Calculated properties

r²SCAN+rVV10//rev-vdW-DF2 gives the C6H6-covered Mo/N-terminated β-Mo2N(001) surface (1.08 nm² cell) (remark: not checked against measurements) a coverage-averaged adsorption energy at 0.9/nm², per adsorbate, negative when stable of -2.86 eV and a coverage-averaged adsorption energy at 1.9/nm², per adsorbate, negative when stable of -2.89 eV.
RPBE//rev-vdW-DF2 gives the reaction RuO(tmm)* → RuO* + tmm* on Ru(0001) (tmm: trimethylenemethane) (remark: this method puts whole depositions too far uphill) a ΔE_rxn (species adsorbed separately) of -0.36 eV.
r2SCAN meta-GGA gives orthorhombic Pd3S [Cmcm] (r2SCAN structure, axes b < c < a) a v_F (Fermi-surface average) of 4.81 ×10⁵ m/s.
PBEsol (partly with r²SCAN force constants) + T-matrix and Boltzmann transport gives a substitutional vanadium atom in c-Si (charge -1, 2 unpaired electrons, no free-carrier scattering, 1e20 defects/cm³, 300 K, relaxation-time approximation) (remark: the same calculation in r2SCAN missed its lab check on dopants that give free carriers; leaves out scattering by the defect's spin or reorientation; from a small supercell, whose images affect the defect strongly) a frequency at which the cumulative κ_L reaches 50% of its total of 1.4 THz and a phonon mean-free-path threshold below which 50% of heat conduction occurs of 1500 nm.
RPBE//rev-vdW-DF2 gives SiCl2N(CH3)2(ads) → SiClN(CH3)2(ads) + Cl(ads) on Si-terminated PtSi(011) (axes b < a < c) an activation energy from the adsorbed reactant of 0.69 eV.
DFT-LDA gives monoclinic (P21/c) ZrO2 with Si on 12.5% of the cation sites (stress-free, one quasi-random Zr28Si4O64 cell) (remark: a more distorted form of the stress-free monoclinic phase is lower) a mean static k value at fixed strain of 19.7, a lowest eigenvalue of the clamped static dielectric tensor of 16.3, an ε_2^S (static, ε_1^S ≤ ε_2^S ≤ ε_3^S, principal values) of 19.9 and a largest principal static dielectric constant at fixed strain of 22.9.
PBE0-D3(BJ)/SMD//B3LYP-D4 gives aqueous Si–N hydrolysis of the Si(NH2)2F-NHSiH3 cluster model of SiN_x with water as the attacking species (1 further explicit water, in pure water, associative path) (remark: this method missed its lab check) a relative free energy of the product complex (PC) at 25 °C, with the sum of the isolated reactants set to zero of -51.7 kJ/mol.
r2SCAN meta-GGA gives a Ga atom (bonded to 4 O; 3.65 Å from the defect) at an O vacancy holding one H (charge -1; as H on metal; the missing O was bonded to 2 In, 1 Ga and 1 Zn; nearest metals In at 1.9 Å, Ga at 1.9 Å, Zn at 2.0 Å, In at 2.7 Å and Ga at 3.6 Å) in amorphous InGaZnO4 quenched at 270 K/ps (remark: not checked against measurements; a learned potential made the glass; it may ionize in a larger cell; metals trap two of the electrons, and in HSE06 such forms are almost never as stable as charge +1; without the cell's charged background, about 0.2 eV higher per unit of positive charge; with the core hole its sign may differ) an initial-state contribution to the Ga 1s binding energy shift from the average over Ga atoms in the defect-free film of -0.51 eV and an initial-state contribution to the Ga 1s binding energy shift, referenced to the same atom with no defect present of -0.08 eV.
r2SCAN meta-GGA predicts that a Zn atom (neighbours O at 1.92, 1.93, 2.01 and 2.02 Å; nearest metal Zn at 2.83 Å; 2.23 Å from the defect) at interstitial H (charge +1; as a hydroxyl; nearest metals Zn at 2.2 Å, Ga at 2.4 Å, Zn at 2.4 Å, In at 2.6 Å and In at 2.8 Å) in a-InGaZnO (In:Ga:Zn = 2:1:1) (remark: such values missed their lab check; a learned potential made the glass) has a ⁶⁷Zn C_Q of 15.4 MHz and an EFG tensor asymmetry of 0.59.
r2SCAN meta-GGA gives Ta-site Mo in tetragonal TiTaN2 [I4_1/amd] (an ordered alloy) (remark: not checked against measurements) a dissolution energy of Mo with elemental bulk Mo and Ta as reference states of 1.24 eV.
harmonic transition-state theory on optB88-vdW//rev-vdW-DF2 gives Si3H8* + I* → SiH3SiH2SiH2* + HI* on the Si-terminated TiSi(210) surface (b < c < a) (remark: the same calculation in rev-vdW-DF2 missed its lab check on barriers; an adsorbate has partly split) a log₁₀(k_1/s⁻¹), forward step, per site with θ = 1 for each adsorbed reactant, T = 200 °C of 0.6, a log₁₀(k_1/s⁻¹), forward step, per site with θ = 1 for each adsorbed reactant, T = 300 °C of 2.8, a log₁₀(k_1/s⁻¹), forward step, per site with θ = 1 for each adsorbed reactant, T = 400 °C of 4.3 and a common logarithm of the rate constant of the back reaction in s⁻¹ per site, at 300 °C and unit coverages of 10.5.
r²SCAN+rVV10 predicts that the band of the antisymmetric Si-H stretch of SiH3 bonded to Si (one mode per cell) at the reacting site after the step SiH4(g) → SiH3* + H* (at the two atoms of one dimer (bare Si and bare Si)) on clean Si0.5Ge0.5(001)-2×1 (2.5 nm² cell) (remark: not checked against measurements; this method's intensities are noisy on Si and Ge, and weak ones by twofold or more; the product may have lower forms) has an infrared intensity per cell for polarization perpendicular to the surface of 1.3 km/mol.
ωB97M-V/SMD//B3LYP-D4 predicts that the breaking of the silicon-silicon bond in SiH(OH)2-SiH3 (a molecular model of silicon) by the HF2⁻ ion in water (3 further explicit waters, etchant at 1 mol/L, associative path) (remark: this method missed its lab check) has a free energy of activation ΔG_act (25 °C, max. rise from reactants or any prior minimum) of 51.4 kJ/mol, a log10 of the reaction rate per bond in 1/s from the Eyring equation at 25 °C with 1 M etchant of 3.8 and a common logarithm of the per-bond second-order rate constant k_2 in L mol⁻¹ s⁻¹ (Eyring theory, 25 °C, infinite dilution) of 3.8.
r²SCAN-D4/SMD//B3LYP-D4 with 12 explicit outer waters predicts that the ligand substitution [Ru(H2O)6]²⁺ + C2H8N2 ⇄ [Ru(C2H8N2)(H2O)4]²⁺ + 2 H2O in aqueous medium (ligand, in any protonation state: ethylenediamine) (remark: the same calculation in ωB97M-V/SMD missed its lab check; the method's mean absolute error on like measurements is 1.9 log units; a structure keeps a stray imaginary mode) has a log₁₀ K_bind (25 °C) of 19.6.
transition-state theory on PBE0-D3(BJ) predicts that the gas-phase reaction Si2Cl6 + H2O → Si(SiCl3)Cl2(OH) + HCl (remark: not checked against measurements; the barrier from the reactants' complex may be much higher) has a log10 of the rate per molecule in s⁻¹ at a co-reactant partial pressure of 100 Pa and 200 °C of -4.1, a log10 of the rate per molecule in s⁻¹ at a co-reactant partial pressure of 100 Pa and 300 °C of -2.9 and a log10 of the rate per molecule in s⁻¹ at a co-reactant partial pressure of 100 Pa and 400 °C of -2.1.
scalar-relativistic MP2 gives an isolated pair of neutral H and Rb atoms (lowest electronic state found, head-on collision, by centre-of-mass energy) (remark: not checked against measurements) a distance of closest approach at 1 eV of 1.539 Å, a distance of closest approach at 3 eV of 1.363 Å, a distance of closest approach at 10 eV of 1.057 Å, a distance of closest approach at 100 eV of 0.506 Å, a distance of closest approach at 300 eV of 0.3131 Å and a distance of closest approach at 1000 eV of 0.175 Å.